Task: estimate the r²SCAN+rVV10 result for a Se substitutional on Ru (Se$_{\mathrm{Ru}}$) in TiSi2-type Al$_{2}$Ru (site fraction 1/8).
Answer: substitution energy 5.15 eV

Task: estimate the PBEsol result for Cu$_{4}$Ni in I4/m.
Answer: incompressibility 181 GPa